First-principles data

Crystal  Space group  Case  Theory  Remark  Formation enthalpy [eV per atom]
HfZrN2  P-6m2, hexagonal  initial space group P-6m2  revTPSS  doubtful: it includes the strain energy of another functional's geometry  -1.83
Bi2Si3S9  P63/m  -  rev-vdW-DF2  -  -0.52
Co3CuAl2  P3m1, trigonal  -  MACE-MPA-0 (machine-learned potential)  -  -0.07
Ga7P6Sb  Cm  -  PET-OMAD-S (machine-learned potential)  -  -0.34
Sc2AlSi2  Immm  -  PBEsol  -  -0.76
Zn3PbTe4  P-43m  -  MACE-MPA-0 (machine-learned potential)  -  -0.34
Ag4Zn3  I4/mmm, tetragonal  -  MACE-MPA-0 (machine-learned potential)  doubtful: it relaxed to a cell whose proportions differ from the given one's by over 8%  -0.03
PbMgF4  Cmcm, orthorhombic  -  vdW-DF2  -  -3.35
TiNb3Ga4  Pmm2, orthorhombic  -  HSE06  -  -0.45
InGa3PSb3  Pmm2, orthorhombic  -  vdW-DF-C09  -  -0.11
TaIrP  Pnma, orthorhombic  -  PBEsol  -  -0.73
AgInSn  F-43m, cubic  -  LAK  -  0.10
In2Sn5  R-3m, rhombohedral  -  r2SCAN  -  0.18
BaAgInGa2  Imm2, orthorhombic  -  rMS-RPBEl  doubtful: it includes the strain energy of another functional's geometry  -0.40
Mo2RhNi8  C2/m  -  HSE06  doubtful: it includes the strain energy of another functional's geometry  0.10
Cd6Se5S  P-62m, hexagonal  -  r2SCAN  -  -0.62
Cr3Ir7  C2/m, monoclinic  -  MACE-MPA-0 (machine-learned potential)  -  -0.19
Hf3FeCo2  P-3m1  -  PBEsol  -  -0.38
Pb8S3Se4Te  P4/mmm  -  PBEsol  -  -0.50
Ag4In3Sn2Sb  P3m1, trigonal  -  PBEsol  -  0.01
Rb2CdSnTe4  I-42m  -  PET-OMAD-S (machine-learned potential)  -  -0.62
U2Ni3Al  P6_3/mmc, hexagonal  -  SevenNet-0 (machine-learned potential)  -  -0.33
KNiRhCl6  P-31m, trigonal  -  PBEsol  -  -0.91
SbSeBr (antimony selenide bromide)  P3m1, trigonal  P3m1 ordering, 25% unlike pairs  r²SCAN+D3(BJ)  -  -0.38
Ba3MgFe2O9  P-3m1, trigonal  -  r2SCAN  -  -2.31
Ga2BiO5  C2/c  -  r2SCAN  -  -1.59
TiPSe  Immm, orthorhombic  -  vdW-DF2  doubtful: it includes the strain energy of another functional's geometry  -0.69
V2Ti3Si4  P2_1/c, monoclinic  -  PET-OMAD-S (machine-learned potential)  -  -0.63
In2ZrC  P63/mmc  -  LDA  -  0.68
C10H4O2Se4  P-1, triclinic  -  r²SCAN+rVV10  -  -0.06
ZnSnBi2  I-42d, tetragonal  -  HSE06  doubtful: it includes the strain energy of another functional's geometry  0.03
GdRhP  I4_1md, tetragonal  -  PET-OMat-S (machine-learned potential)  -  -1.25